Calculated properties

Calculations on the gas-phase ligand exchange Co(CH2CHCH2)(CO)3 + TiCl4 → CoCl(CO)3 + Ti(CH2CHCH2)Cl3 with ωB97X-D3(BJ) yield a transition-state entropy at 298 K and 1 bar (relative to the separated reactants, triplet path, step 2 of 2) of -149.7 J/(mol K) and a zero-point contribution to the transition-state enthalpy (relative to the separated reactants, triplet path, step 2 of 2) of -7.1 kJ/mol.

With ωB97X-D3(BJ), we obtain for the gas-phase oxidative addition Rh(EtCp) + CH4 → RhH(EtCp)(CH3) a transition-state entropy at 298 K and 1 bar (relative to the separated reactants, singlet path, step 2 of 2) of -151.4 J/(mol K) and a zero-point contribution to the transition-state enthalpy (relative to the separated reactants, singlet path, step 2 of 2) of -2.4 kJ/mol.